Simulation summary

## Mn$_{2}$Pt$_{5}$Co intermetallic [P3m1], +3% biaxial strain in the (0001) plane, other dimensions held
MS0 results
magnetic moment per atom: 1.3 μB per atom

## Cr$_{2}$MnSiSe$_{6}$ [R3]
DFT-LDA results
magnetic moment per atom: 1.1 μB per atom

## C$_{10}$H$_{24}$Cu$_{2}$N$_{4}$O$_{8}$ [P$\bar{1}$], at 2 GPa
DFT-LDA results
remark: not the ground state
magnetic moment per atom: 0.0 μB per atom

## MgCoCuZn intermetallic [Pmmm], on the lattice of MgRhCuZn
optPBE-vdW results
magnetic moment per atom: 0.2 μB per atom